{"formula": "PdF2-type NiF2", "case": "ion: F, by: vacancy, directions: 3", "xc": "r²SCAN+U (on a learned potential's structures, which DFT didn't relax again where its forces were small, with any size correction from that potential's own relaxations)", "3D F vacancy migration barrier [eV]": 0.42}